According to r2SCAN on r2SCAN+rVV10 geometries, a surface O atom (bonded to Si, and to Hf of the adsorbate; 0.3 Å below the adsorbate-free surface's top heavy atom) beside the adsorbed product of the step O-Hf(NEt2)3* → O-HfH(NEt2)2* + EtN=CHMe (earlier: Hf(NEt2)4 binds at O-H and loses NEt2 as HNEt2) on α-cristobalite SiO2(101) slab with single (Q3) silanols at a coverage of 4.9 nm⁻² (surface coverage 0.61 nm⁻²) (remark: the product may have lower forms) has a ground-state Bader charge of O of -1.48 e and a Q_Bader of O (final state, incl. core-hole charge) of -0.84 e.